Task: estimate the DD-RSH-CAM result for Au substituting for Bi in BiSbTe<sub>3</sub> (P2/m) (atomically ordered alloy) (remark: this charge state isn't settled).
Answer: shortest Au–Te separation, defect charge -2 2.68 Å and Au off-site displacement, q = -2 1.26 Å